Computed values

free-standing (101) slab of tetragonal (P42/nmc) HfO₂ with 3 cation layers, indexed using lattice constants 3.6 × 3.6 × 5.2 Å, uncoated, variable-cell relaxation in plane, as-cut area basis / PBEsol on r2SCAN+rVV10 geometries (remark: not checked against measurements; the film left that phase as it relaxed, and what it became depends on the search) / surface excess energy per unit area relative to the parent crystal, averaged over both sides: 0.961 J/m2 / ΔE vs. bulk monoclinic (P21/c): 581.5 meV per cation / unsigned vacuum potential jump ΔV_vac between opposite faces: 0.00 eV
polar o-phase (Pca21) Hf₀.₅Zr₀.₅O₂ (011) film with 8 layers of metal ions and vacuum on both sides, polar axis along c, alternating Hf and Zr planes, 3 H₂O adsorbed per 37 Å² surface cell on each side / PBEsol on r2SCAN+rVV10 geometries (remark: not checked against measurements; includes the effect of the field from its faces' net charge) / surface excess energy per unit area relative to the parent crystal and gaseous H₂O at 0 K, averaged over both sides: -0.074 J/m2 / total energy referenced to the bulk monoclinic (P21/c) crystal and isolated H₂O molecules at T = 0 K: 33.6 meV per cation
polar o-phase (Pca21) ZrO₂ (001) film with 6 layers of metal ions and vacuum on both sides, polar c axis, 1×2 supercell, 1 OH⁻ adsorbed on the positive surface and as many H⁺ on the negative surface per 53 Å² cell / one-shot HSE06 on r2SCAN+rVV10 orbitals and geometries (remark: not checked against measurements; includes the effect of the field from its faces' net charge) / surface excess energy per unit area relative to the parent crystal and gaseous H₂O at 0 K, averaged over both sides: 1.339 J/m2 / total energy referenced to the bulk monoclinic (P21/c) crystal and isolated H₂O molecules at T = 0 K: 434.1 meV per cation